## initially bare monoclinic HfO2 (-111) surface after exchanging 0.8 O nm⁻² for 2 Br apiece, reaction O(surface) + Br2(g) → 2 Br(surface) + 1/2 O2(g), 1.31 nm^2 surface supercell
RPBE//r2SCAN+rVV10 results
remark: not checked against measurements
mean reaction energy between zero coverage and this coverage: 0.09 eV

## Ni(111) with adsorbed CH3N(CH2)NH2
RPBE//rev-vdW-DF2 results
remark: the same calculation in rev-vdW-DF2 missed its lab check
energy of formation from CH4(g), NH3(g) and H2(g): 4.24 eV

## ZrSi (space group Cmcm, orthorhombic), random distribution of zirconium vacancies, 6.2 defects per 100 lattice sites, i.e. 12% of the Zr sublattice
LDA on PBEsol geometries results
density of states at the Fermi level: 0.44 states/(eV atom)

## gas-phase dissociative electron attachment e⁻ + HfF4(NMe3) → HfF4⁻ + NMe3
ωB97M-V//ωB97X-D3(BJ) results
remark: not checked against measurements
thermodynamic threshold energy at 0 K: 0.87 eV

## amorphous InGaZnO4 (cooled at 270 K/ps), Ga atom (bonded to 4 O at 1.83 to 1.89 Å) (the higher in coupling of 2 such), defect-free, quenched sample 4
r2SCAN with semicore states results
remark: such values missed their lab check; a learned potential made the glass
⁷¹Ga quadrupolar coupling constant C_Q: 15.1 MHz

## N at the Σ13 (431)[-111] symmetric tilt grain boundary in fcc Cu, one solute atom per 0.98 nm²
GGA-PBEsol results
remark: only its sign in r2SCAN was checked against measurements
solute-induced change in the work of separation per solute atom in the Rice-Wang model, solute staying where cleavage leaves it (negative = embrittling): -0.12 eV

## amorphous SiO2 with 4.1×10¹⁴ OH/cm², reaction O-[C3H9Si]* + AlMe3 → O-AlMe2* + [C3H9Si]Me (AlMe3 = trimethylaluminium) at a full inhibitor layer of (dimethylamino)trimethylsilane (bound by SiMe3(NMe2) + H* → SiC3H9* + C2H7N; 2.8 per nm²), simulation cell cross-section 1.45 nm²
r2SCAN+rVV10 results
remark: one patch of a glass that a learned potential made; the slab has a lower form
transition-state Si–C distance (reacting atoms): 2.51 Å
transition-state Al–O distance (reacting atoms): 1.91 Å
transition-state Si–O distance (reacting atoms): 2.01 Å
transition-state Al–C distance (reacting atoms): 2.05 Å

## vacant O site in amorphous In–Ga–Zn oxide (In:Ga:Zn = 3:1:2), structure 1, 168 atoms per cell, EF = EC, μ = ½E(O2)
HSE06 results
remark: a learned potential made the glass; not checked against measurements; corrected for the glass's own relaxation
E_form,min + E_mig (long-range), charge +2: 2.46 eV

## Br/Si(100)-(2×1) (two Br per dimer, one on each atom), one impact of a neutral 35 eV Ar atom, incident along the normal, aimed at a point 0.1 Å from the highest Si atom, on a line that passes 0.77 Å from Br 2.1 Å above the top and 0.10 Å from Si at the top, slab at 0 K, depths below the host's highest atom, negative above it
r2SCAN molecular dynamics results
remark: one trajectory, not a mean
kinetic energy (KE) of the substrate atoms at a simulation time of 1 fs: 0.00 eV
kinetic energy (KE) of the substrate atoms at a simulation time of 6 fs: 0.00 eV
kinetic energy (KE) of the substrate atoms at a simulation time of 11 fs: 0.00 eV
kinetic energy (KE) of the substrate atoms at a simulation time of 16.2 fs: 0.11 eV
kinetic energy (KE) of the substrate atoms at a simulation time of 22.2 fs: 2.98 eV
kinetic energy (KE) of the substrate atoms at a simulation time of 23.8 fs: 5.35 eV

## amorphous Al2O3 with 7.2 OH per nm², reaction O-H* + PCl3 → O-PCl2* + HCl, 1.11 nm² cell
rev-vdW-DF2//r2SCAN+rVV10 results
remark: not checked against measurements; one patch of a glass that a learned potential made; other bonds change too; the slab has a lower form
E(adsorbed products) − E(separated reactants): -1.49 eV
reaction energy between isolated reactants and isolated products: -1.03 eV
energy cost of desorbing the volatile by-product: 0.45 eV

## gaseous GeH2Et, name: ethyldihydridogermanium
ωB97X-D3(BJ) results
Ge Hirshfeld charge: 0.20 e
Hirshfeld charge per terminal H on the central Ge atom: -0.07 e
Hirshfeld fragment charge of C2H5: -0.07 e
spin population (Hirshfeld) of the germanium atom: 0.79
Hirshfeld spin population of each monatomic H ligand on the central Ge: 0.05
Hirshfeld spin density on the ethyl group: 0.11

## the gas-phase dissociative electron attachment e⁻ + Si(O)MeCl → Si(O)Me⁻ + Cl
CCSD(T)//ωB97X-D3(BJ) results
remark: not checked against measurements
thermodynamic threshold energy at 0 K: 2.60 eV

## bare tungsten(110), reaction HfCp(NMe2)3 → C11H22HfN3* + H* (by C-H scission; HfCp(NMe2)3 = (cyclopentadienyl)tris(dimethylamido)hafnium) at a full inhibitor layer of pyridine (bound by pyridine → C5H4N* + ½ H2; 4.7 per nm²), simulation cell cross-section 1.48 nm²
rev-vdW-DF2//r2SCAN+rVV10 results
remark: not checked against measurements; a product has no bond to the surface, and might desorb
E(adsorbed products) − E(separated reactants): 0.94 eV

## bcc-Mo(110)/rs-TaN(111)/bcc-Mo(110) with an N-terminated, 7-atomic-layer TaN film, stacking sequence from the bottom, 6:5:6 surface-cell match, coherency strain at most 0.9%, relative azimuthal rotation of close-packed rows between neighbours 19° then 19°
r2SCAN + Landauer transport results
remark: this method missed its lab check on sharp joins of pure metals; an idealized interface
AR: 3.16 fΩ m²
average reflection probability R: 78.8 %
Landauer G/A: 0.2493 ×10¹⁵ S/m²

## the reaction Ru(EtCp)(dmpd)* → Ru(CH3C(CH)CHC(CH2)CH3)(EtCp)* + H* on Ru(0001) precovered with 1.3 (EtCp) per nm², 1.59 nm² cell, dmpd: 2,4-dimethylpentadienyl
harmonic transition-state theory on optB88-vdW//rev-vdW-DF2 results
remark: the same calculation in rev-vdW-DF2 missed its lab check on clean surfaces' barriers; the barrier may be too high, as the path starts above the reactants' lowest state; may be too fast, as any rise to the separated fragments isn't counted
200 °C forward rate constant, log10(k/s⁻¹): 5.2
300 °C forward rate constant, log10(k/s⁻¹): 6.4
400 °C forward rate constant, log10(k/s⁻¹): 7.3

## single W interstitial in the interior of a freestanding, 2% biaxially compressed 2H-WS2 monolayer
rev-vdW-DF2 results
remark: the same atoms are lower as another defect; such values missed their lab check
E(0/1+) - E_VBM: 0.04 eV
E_CBM - E(0/1+): 1.83 eV
Fermi-level position of the +1/0 charge-state transition, with the vacuum level as zero: -5.80 eV
E(1−/0) - E_VBM: 2.13 eV
E_CBM - E(1−/0): -0.25 eV
Fermi-level position of the 0/-1 charge-state transition, with the vacuum level as zero: -3.72 eV

## amorphous In-Ga-O with In:Ga = 3:1, O atom (bonded to 3 Ga; 2.64 Å from the defect) at an O vacancy holding two H (charge 0; as two H on metals; the missing O was bonded to 1 In and 2 Ga; nearest metals Ga at 1.8 Å, In at 2.2 Å, Ga at 2.5 Å, Ga at 2.9 Å and Ga at 3.5 Å)
HSE06 on r2SCAN geometries results
remark: such values missed their lab check; a learned potential made the glass
¹⁷O quadrupolar coupling constant C_Q: 6.35 MHz

## hydroxylated monoclinic ZrO2(-111) facet bearing 4.5 bridging OH groups per square nanometer, reaction O-[C3H9Si]* + Zr(NMe2)4 → O-Zr(NMe2)3* + [C3H9Si]NMe2 (Zr(NMe2)4 = tetrakis(dimethylamido)zirconium) at a full inhibitor layer of (dimethylamino)trimethylsilane (bound by SiMe3(NMe2) + H* → SiC3H9* + C2H7N; 3.0 per nm²), simulation cell cross-section 1.33 nm²
optB88-vdW//r2SCAN+rVV10 results
remark: not checked against measurements; a higher saddle may lie on the way; from a constrained structure, not a true saddle
ΔETS (vs. separated reactants): 2.75 eV
Ea from the adsorbed state: 3.68 eV

## C11b MoSi2, substitutional Ir impurity at the Mo site
GGA-PBEsol results
remark: not checked against measurements
lowest eigenvalue of the elastic dipole tensor (positive for lattice expansion): -4.5 eV
intermediate principal elastic dipole component (sign convention: positive = expansive): 1.0 eV
largest principal value of the elastic dipole tensor (positive for lattice expansion): 1.0 eV

## Ge–H bond cleavage by F⁻ in the germanium cluster model GeH(GeH3)(OH)–H in aqueous solution, 1 M etchant, 3 more waters treated explicitly, associative channel
ωB97M-V/C-PCM//B3LYP-D4 results
remark: this method missed its lab check
free energy of the pre-reaction complex with respect to the isolated reactants at 25 °C: 26.7 kJ/mol
G_rel of the 1st TS (forming Ge–F bond, 25 °C, zero at separated reactants): 103.8 kJ/mol
ΔG for forming the first intermediate, an adduct, from the separate reactants at 25 °C: 49.6 kJ/mol
Gibbs free energy of the second intermediate (bond cleaved, new group on the central atom) relative to the separated reactants at 25 °C: 140.7 kJ/mol
ΔGPC relative to isolated reactants (T = 25 °C): 13.2 kJ/mol

## nitrided SiO2 on the (0001) and (000-1) faces of 4H-SiC, O atom (bonded to 1 H at 1.03 Å and 1 Si at 1.58 Å with an angle of 126°; bonded to the added H; 1.5 Å into the amorphous SiO2 from the interface at the C face (000-1) of 4H-SiC) at interstitial H (charge -1; 0.7 Å into the amorphous SiO2 from the interface at the C face (000-1) of 4H-SiC) in a stack
r2SCAN ΔSCF on HSE06 geometries results
remark: atoms' shifts narrowly missed their lab check; one small model of the interface; the H stays a proton, with its electrons on the stack's own atoms
O 1s chemical shift relative to the same atom in the absence of the defect: -1.69 eV

## the aqueous oxidation of the Ge-Si bond of GeH-Si at a corner of a ten-atom cage cut from silicon and capped with H, as on a (111) face, with Si elsewhere (a cluster model of SiGe) by HO2⁻, 3 further explicit waters, etchant at 1 mol/L, multistep oxidation
PBE0-D3(BJ)/SMD//B3LYP-D4 results
remark: this method missed its lab check; the change with temperature is unreliable; ωB97M-V's barriers for Ge and SiGe are far above those from measured etch rates
lg(k/s⁻¹) per bond from Eyring theory at 80 °C and c(etchant) = 1 mol/L: 4.7

## reaction Ir(cod)(Cp)* + O* → Ir(Cp)* + cyclo[CH(O)CH2CH2CHCHCH2CH2CH]* on Ir(211), cod: 1,5-cyclooctadiene
rev-vdW-DF2 results
remark: this method missed its lab check; a much lower path may exist; only an estimate, as no saddle converged
reaction barrier referenced to the separately adsorbed reactants: 5.31 eV

## MoBr4 adsorbed on Mo(110) with an B precoverage of 23.2 nm⁻², cell cross-section 1.12 nm^2
rev-vdW-DF2 results
q_Bader(ads): 0.14 e
adsorption-induced work function change: -0.52 eV
harmonic ν_max of the adsorbate: 315 cm^-1

## cubic Y2O3 (space group Ia-3, cubic), Li interstitial defect, in the lowest-energy configuration along its migration path
GGA-PBEsol results
remark: not checked against measurements
V_rel (q = +1, EF = VBM): 3.8 Å³
relaxation volume of the defect with charge +1, electron chemical potential at the CBM: 7.9 Å³

## cleavage of the Si–Ge bond by aqueous HF2⁻ in the SiH(GeH3)(SiH3)-GeH3 cluster model of SiGe, 1 M etchant, 3 more waters treated explicitly, associative channel
ωB97M-V/C-PCM//B3LYP-D4 results
remark: this method missed its lab check
free energy of the pre-reaction complex with respect to the isolated reactants at 25 °C: 42.2 kJ/mol
G_rel of the 1st TS (forming Si–F bond, 25 °C, zero at separated reactants): 65.8 kJ/mol
ΔG for forming the first intermediate, an adduct, from the separate reactants at 25 °C: 58.3 kJ/mol
Gibbs free energy of the second intermediate (bond cleaved, new group on the central atom) relative to the separated reactants at 25 °C: 85.6 kJ/mol
ΔG‡ of TS3 (step with 2 H transfers) with respect to the separated reactants at 25 °C: 103.5 kJ/mol
ΔGPC relative to isolated reactants (T = 25 °C): -32.8 kJ/mol

## wurtzite GaN, C interstitial defect
HSE06 results
remark: a lower state may be missing; the host's gap may be too narrow; this method missed its lab check
E(1−/0) - E_VBM: 2.99 eV
E_CBM - E(1−/0): 0.22 eV

## Ge (space group Fd-3m), Ti on Ge's site at the intrinsic stacking fault on (111), charge 0, relative to its site in the bulk
HSE06 on r2SCAN geometries (VASP) results
remark: not checked against measurements
site energy at 0.4 Å from the fault center (hexagonal stacking): -0.149 eV
site energy at 2.9 Å from the fault center (hexagonal stacking): -0.110 eV

## wurtzite GaN co-doped with Mg (8.33% of cation sites) and Hf (8.33% of cation sites), zero stress, one Ga40Mg4Hf4N48 special quasirandom structure (SQS)
r²SCAN results
remark: not checked against measurements
c-axis longitudinal acoustic velocity with piezoelectric stiffening: 7.29 km s⁻¹

## Si30C10O55H30 model of organosilicate glass (SiCOH) with a methyl-to-silicon ratio of 1:3, one H2 molecule
PBE0-D3(BJ) on r2SCAN+rVV10 geometries results
remark: not checked against measurements; the glass is a bond-switching model
binding energy at the deepest site in the host (free gas as zero, negative if bound, median across 5 cells): -0.13 eV

## vacant O site in amorphous In–Ga–Zn oxide (In:Ga:Zn = 2:1:3), structure 6, 162 atoms per cell, EF = EC, μ = ½E(O2)
r²SCAN results
remark: a learned potential made the glass; not checked against measurements
E_form,min + E_mig (long-range), charge +2: 2.78 eV

## gas-phase reaction SnCl(OiPr)3 → Sn(OiPr)3 + Cl
a collision-limit estimate on ωB97M-V//PBE0-D3(BJ) results
remark: not checked against measurements
common logarithm of an upper bound on the high-pressure-limit rate constant in s⁻¹ at 200 °C: -24.5
common logarithm of an upper bound on the high-pressure-limit rate constant in s⁻¹ at 300 °C: -17.3
common logarithm of an upper bound on the high-pressure-limit rate constant in s⁻¹ at 400 °C: -12.3